Calculated properties

- CsRbPdH2 in Cmcm, orthorhombic: r²SCAN transverse sound velocity vt of the polycrystalline aggregate 1.226 km/s, θD^el 138.9 K